Calculated properties

We ran HSE on YAu2Cd (space group Fm-3m) and found that its DOS within ~0.2 eV of EF is 0.452 states/eV per atom and its mean Fermi speed is 8.708 10⁵ m/s.